Calculated properties

cubic Laves phase YCo2 (space group Fd-3m) by GGA-PBEsol → magnetization M 0.56 μ_B/atom; vs experimental value: YCo2 (amorphous): saturation moment per atom = 1.07 μB (approximate, moment per Co atom)